Calculated properties

Compound, System, Functional, Remark, Thermochemical threshold at 0 K [eV]
gas-phase dissociative electron attachment e⁻ + SnH2(tBu) → SnH2⁻ + tBu, -, B2GP-PLYP-D3(BJ)//ωB97X-D3(BJ), not checked against measurements, 0.25
the gas-phase dissociative ionization e⁻ + MoCl5(NHMe) → MoCl4(NHMe)⁺ + Cl + 2 e⁻, -, PBE0-D3(BJ)//ωB97X-D3(BJ), not checked against measurements, 9.97
electron-attachment-induced C₆H₆ loss from gas-phase Mo(C₆H₆)(CO)₃ giving Mo(CO)₃⁻, -, ωB97M-V//ωB97X-D3(BJ), not checked against measurements, 1.57
gas-phase dissociative ionization e⁻ + GeEt → Ge⁺ + C2H5 + 2 e⁻, -, B2GP-PLYP-D3(BJ)//ωB97X-D3(BJ), not checked against measurements, 10.14
gas-phase dissociative electron attachment e⁻ + SbH2Et → SbHEt⁻ + H, -, ωB97M-V//ωB97X-D3(BJ), not checked against measurements, 1.67
the gas-phase dissociative ionization e⁻ + SbOF → SbF⁺ + O + 2 e⁻, -, r2SCAN-D4//ωB97X-D3(BJ), not checked against measurements, 13.47
gas-phase ion-pair dissociation e⁻ + SiF₂ClBr → SiF₂Cl⁺ + Br⁻ + e⁻, -, CCSD(T)//ωB97X-D3(BJ), not checked against measurements, 9.41
gas-phase reaction e + AlCl₂(SH) → SH⁺ + AlCl₂ + 2e, -, ωB97M-V//ωB97X-D3(BJ), not checked against measurements, 14.43
gas-phase dissociative electron attachment e⁻ + Mo(acac) → Mo + acac⁻, acac: acetylacetonato, B2GP-PLYP-D3(BJ)//ωB97X-D3(BJ), not checked against measurements; a ground state's spin is unsure, 0.49
the gas-phase dissociative ionization e⁻ + Ta(NtBu)(NMe2)2 → Ta(NtBu)(NMe2) + NMe2⁺ + 2 e⁻, -, ωB97M-V//ωB97X-D3(BJ), "not checked against measurements; a ground state's spin is unsure; the ion is taken intact, though it has a lower isomer", 12.75
gas-phase ion-pair dissociation e⁻ + SnH₂F → SnHF⁺ + H⁻ + e⁻, -, r2SCAN-D4//ωB97X-D3(BJ), not checked against measurements, 10.19
the gas-phase dissociative ionization e⁻ + FeCp → Fe + Cp⁺ + 2 e⁻, -, CCSD(T)//ωB97X-D3(BJ), not checked against measurements; a ground state's spin is unsure, 11.11
gas-phase dissociative ionization e⁻ + TaCl2(OMe) → TaCl(OMe)⁺ + Cl + 2 e⁻, -, ωB97M-V//ωB97X-D3(BJ), not checked against measurements; spin-contaminated, 12.01
electron-attachment-induced SiH₃ loss from gas-phase B(SiH₃)₃ giving B(SiH₃)₂⁻, -, ωB97M-V//ωB97X-D3(BJ), not checked against measurements, 1.88
gas-phase dissociative electron attachment e⁻ + EtCOOH → CH3CH2CO2⁻ + H, parent molecule: propionic acid, ωB97M-V//ωB97X-D3(BJ), not checked against measurements, 1.42
the gas-phase dissociative electron attachment e⁻ + Nb(NtBu)Cl2 → Nb(NtBu)Cl + Cl⁻, -, PBE0-D3(BJ)//ωB97X-D3(BJ), not checked against measurements, 1.38